First-principles data

1. amorphous oxide of In and Ga in the atomic ratio 2:1, In atom (bonded to 5 O; 3.90 Å from the defect) at an O vacancy holding two H (charge 0; as two H on metals; the missing O was bonded to 1 In and 2 Ga; nearest metals Ga at 2.0 Å, Ga at 2.1 Å, In at 2.4 Å, In at 2.9 Å and Ga at 3.6 Å): DFT (r2SCAN) (remark: not checked against measurements; a learned potential made the glass; with the core hole its sign may differ) initial-state ΔBE(In 1s) vs. the In mean in the defect-free film 0.29 eV, ΔEB(In 1s, initial state) with respect to the same site in the defect-free cell 0.08 eV
2. TiH2Br2···SiH3Br product complex formed by gas-phase ligand exchange between TiHBr3 and SiH4, spin-zero state: PW6B95-D3(BJ)//ωB97X-D3(BJ) (remark: not checked against measurements) H − H(separated reactants) at 298 K 75.1 kJ mol⁻¹
3. H/Si(111) (H-capped everywhere but the reacting site), band of the antisymmetric deformation of SiH3 bonded to Si (2 modes per cell) at the reacting site after the step SiH4(g) → SiH3* + H* (at two neighbouring top atoms (bare Si and bare Si)), A_cell = 1.2 nm²: r2SCAN+rVV10 (remark: not checked against measurements; the product may have lower forms) IR band intensity per simulation cell (electric field along the surface normal) 0.0 km/mol
4. wurtzite zinc oxide, interstitial C (C_{i}), defect charge +1, spin magnetic moment 1 μB: PBEsol (partly with r2SCAN force constants) + T-matrix (remark: not checked against measurements; the defect's scattering is probably a little low; a charged defect's resonance can depend on the cell's size; leaves out scattering by the defect's spin or reorientation; from a small supercell, whose images affect the defect strongly; rough, as an atom is too loosely held to be harmonic) first (lowest) phonon-scattering resonance frequency, from phase shifts, whether sharp or broad 2.2 THz
5. corundum (aluminum oxide), Cl–Zr defect pair (Cl_{O}–Zr_{Al}), charge +1, spin 1/2, about C1 symmetry, nucleus: O with 3 Al at 1.83 to 1.95 Å and 1 Zr at 2.09 Å, 2.09 Å from the atom with the most spin: hybrid DFT (HSE06) p-orbital spin population in the atom's PAW sphere 0.015 electrons
6. Si monovacancy near the interface between Si3N4 and Si(111), Si side of interface 1, 7.0 Å in, site bound to 4 Si: DFT (r2SCAN) (remark: one site in one model; shallow levels aren't counted) equilibrium charge state at EF = E_VBM of Si 0.00 e, stable charge state with the Fermi level at the conduction band minimum of Si -1 e
7. the gas-phase dissociative electron attachment e⁻ + As(NH2)(NHtBu)2 → As(NHtBu)2⁻ + NH2: PBE0-D3(BJ)//ωB97X-D3(BJ) (remark: not checked against measurements) thermochemical threshold at 0 K 2.08 eV
8. S penetration into stepped Ru(10-15), S coverage 1.0 atoms/nm², from the most stable surface site to the most stable subsurface site up to 2.15 Å deep: RPBE on rescaled rev-vdW-DF2 geometries (remark: not checked against measurements; the saddle leads to a state with a displaced host atom) Ea (overall, without ZPE) 4.55 eV
9. amorphous 1:3:2 indium-gallium-zinc oxide, O atom (neighbours Ga at 1.84 Å (which has 4 O), Zn at 2.01 Å (4 O), In at 2.05 Å (5 O)), melt-quench model no. 5, without defects, 1 eV smearing, energy calibration from the experimental ZnO peak position: r2SCAN with a full core hole (remark: such values missed their lab check; a learned potential made the glass) oxygen K-edge XAS onset (0.25 Mb cross-section threshold) 531.96 eV, center of gravity of the O K-edge absorption from 528 to 548 eV 538.53 eV, O K-edge NEXAFS peak position (1st of 2) 537.8 eV, O K-edge photoabsorption peak location (no. 2 of 2) 544.6 eV
10. H-Ge(100) surface (2×1, 1 H on each dimer atom), etch step (*Ge)2(*GeH)Ge• + CHF3(g) → (*Ge)2(*GeH)GeF + CHF2(g) (the dangling bond taking F from CHF3), 1.28 nm² slab model: HSE06-D3(BJ)//r2SCAN+rVV10 with a ωB97M-V cluster correction (remark: r2SCAN+rVV10 missed its lab check on barriers; semilocal DFT tends to lower or remove radicals' barriers) Ea (from the adsorbed state) 1.88 eV, transition-state energy relative to the separated reactants 1.70 eV, Ea,rev (from adsorbed products) 1.17 eV, overall Ea (max. rise from any state to a later one, incl. desorption) 1.88 eV
11. reactant adduct in the vapor-phase protolysis step RhF5I + HI → RhF4I2 + HF, multiplicity: doublet: ωB97X-D3(BJ) (remark: spin-contaminated) H–F distance (bond formed in the reaction) 2.61 Å, H-F Mayer bond order (bond formed by the reaction) 0.00
12. Nb_6/β-Si3N4(10-10) with surface NH2 and NH densities of 4.5 and 4.5 nm⁻², respectively, unreacted adsorbed state: HSE06+D3(BJ)//r2SCAN+rVV10 (remark: the same calculation in r2SCAN+rVV10 missed its lab check; may include a change of the surface itself; rests on an intact structure that is metastable against reacting with the surface; the flat form isn't level) energy of the heaped or upright form relative to the flat-lying form -1.97 eV
13. amorphous In-Zn oxide (In:Zn = 1:1), In atom (bonded to 5 O; 2.51 Å from the defect) at an O vacancy with one H 4.2 Å away (charge +1; as H on metal; the missing O was bonded to 3 In and 1 Zn; the metals nearest to the vacant site are In at 2.0 Å, In at 2.3 Å, In at 2.5 Å, Zn at 2.6 Å and Zn at 2.6 Å): DFT (r2SCAN) (remark: such values missed their lab check, which had only other elements; a learned potential made the glass) QCC C_Q for In-115 198 MHz, quadrupole asymmetry parameter η 0.74
14. Pca2₁ ZrO2 with an uncompensated oxygen-vacancy concentration of 1.56% of the O sublattice, biaxially strained (0%) (111) film, Zr32O63 cell, single-domain reversal with the polar and non-polar spacer layers swapping roles: DFT (r2SCAN) (remark: not checked against measurements) ferroelectric switching barrier 40.1 meV per formula unit, energy of the polarization-reversed state with respect to the starting state, for a fixed dopant arrangement 7.9 meV per formula unit, c-axis spontaneous polarization, half the polarization change on switching 52.4 μC/cm²
15. Zn2SiO4 (amorphous), reaction Zn-O + HCl → Zn-Cl + H-O of one molecule with one Zn-O bond, one typical reaction site, bond length 2 Å, first shell of the attacked Zn: 5 O, of the leaving O: 4 Zn at 87°, 119° and 126° to the bond: PBE0-D3(BJ) on r2SCAN+rVV10 geometries (remark: a learned potential made the glass; the molecule falls apart with no barrier) calculated Γ-point band gap of the product supercell 4.81 eV
16. 4H-SiC, manganese incorporated on the carbon sublattice, 4H, C(k) site, charge state +1, 2 unpaired electrons, off-center Mn resembling an interstitial-vacancy pair, free-carrier scattering neglected, defect concentration 1×10²⁰ cm⁻³, directionally averaged: HSE06 (partly with r2SCAN force constants) + T-matrix and Boltzmann transport (remark: the same calculation in r2SCAN missed its lab check on dopants that give free carriers; leaves out scattering by the defect's spin or reorientation; from a small supercell, whose images affect the defect strongly) lattice thermal conductivity at 300 K with defect scattering from the mass difference only 255 W m⁻¹ K⁻¹
17. cubic yttria (Ia-3, No. 206), Al–O defect pair (Al_{Y}–O_{i}), charge +2, C1 symmetry, local vibrational mode: the 3rd highest of 3: DFT (r2SCAN) (remark: its lab check passed, but had no case like this; may lie within the host's longitudinal optical band) harmonic frequency 640 1/cm, ¹⁸O-labelled mode wavenumber in the harmonic approximation (label replacing the ¹⁶O of the defect) 633 1/cm
18. Ge4Se3S (P-1, No. 2), interstitial N (N_{i}), ordered alloy, under the most favorable growth conditions for the defect, Δμ_N = -1.03 eV relative to the elemental phase: r2SCAN+rVV10 with HSE06 band edges (remark: a lower state may be missing; not checked against measurements) formation energy E_f of the defect with charge -1 for a Fermi level at the top of the valence band 3.46 eV, formation energy E_f of the defect with charge -3 for a Fermi level at the top of the valence band 5.86 eV, formation energy ΔEf with the Fermi level at the center of the bandgap 2.73 eV
19. amorphous oxide of Ga and Zn in the atomic ratio 1:5, Zn atom (bonded to 4 O; 3.35 Å from the defect) at interstitial H (charge -1; as a hydroxyl; nearest metals Zn at 2.2 Å, Zn at 2.4 Å, Zn at 2.4 Å, Zn at 2.4 Å and Zn at 2.8 Å): DFT (r2SCAN) (remark: such values missed their lab check; a learned potential made the glass; it may ionize in a larger cell; metals trap two of the electrons, and in HSE06 such forms are almost never as stable as charge +1; includes a lasting rearrangement of the glass) C_Q (e²qQ/h) of ⁶⁷Zn 13.7 MHz, quadrupole asymmetry parameter η 0.53
20. dimolybdenum nitride (I41/amd, No. 141), interstitial vanadium diffusion: PBEsol on r2SCAN geometries (remark: not checked against measurements; the host's order may not be its lowest; the perfect host can distort, which makes this less sure) formation energy of the highest transition state for V migration, referenced to bulk V 4.76 eV
21. amorphous 1:2:1 indium-gallium-zinc oxide, Ga atom (bonded to 4 O and 1 H; to 4 O without the defect; 1.80 Å from the defect) at an O vacancy holding one H (charge -1; as H on metal; the missing O was bonded to 1 In and 2 Ga; nearest metals Ga at 1.9 Å, Ga at 1.9 Å, Zn at 3.0 Å, Ga at 3.1 Å and Ga at 3.2 Å): LAK on r2SCAN geometries (remark: such values missed their lab check; a learned potential made the glass; it may ionize in a larger cell; metals trap two of the electrons, and in HSE06 such forms are almost never as stable as charge +1; includes a lasting rearrangement of the glass) ⁷¹Ga quadrupole coupling C_Q (eQV_zz/h) 13.8 MHz
22. monoclinic zirconium dioxide, Zr-site Ag (Ag_{Zr}), total magnetization (μB): 1 for q = +2, 0 for q = +1, metastable minimum for q = +1: hybrid DFT (HSE06) (remark: the same atoms are lower as another defect; such values missed their lab check) effective phonon energy ħΩ in charge state +2, along the +2/+1 configuration coordinate 34 meV, Franck–Condon energy EFC in final charge state +1, from the ground-state geometry of initial charge state +2 1.15 eV, S (q = +1, from the q = +2 geometry) 26, effective phonon energy ħΩ in charge state +1, along the +2/+1 configuration coordinate 38 meV, FWHM at 0 K of the luminescence from electron capture by a centre of charge +2 0.55 eV
23. monoclinic hafnia, Nb–Si defect pair (Nb_{Hf}–Si_{Hf}), total magnetization (μB): 2 for q = -1, 1 for q = -2, metastable minimum for q = -2: DD-r2SCAN (remark: from an extrapolated curve; such barriers missed their lab check, and real ones can be far lower) classical electron capture barrier at charge -1 from the configuration coordinate diagram 0.02 eV, nonradiative electron capture barrier in the Marcus approximation, charge state -1 before capture 0.03 eV
24. amorphous oxide of In and Zn in the atomic ratio 2:1, Zn atom (neighbours O at 2.05, 2.10, 2.10 and 2.23 Å; H at 1.70 Å; nearest metal Zn at 2.80 Å; 1.7 Å from the defect) at an O vacancy holding one H (charge -1; as H on metal; the missing O was bonded to 2 In and 1 Zn; nearest metals In at 1.4 Å, In at 2.0 Å, Zn at 3.1 Å, Zn at 3.2 Å and In at 3.7 Å): DFT (r2SCAN) (remark: such values missed their lab check; a learned potential made the glass; metals trap two of the electrons, and in HSE06 such forms are almost never as stable as charge +1; includes a lasting rearrangement of the glass; the sign means little, as η is near 1) C_Q (e²qQ/h) of ⁶⁷Zn 9.3 MHz, quadrupole asymmetry parameter η 0.99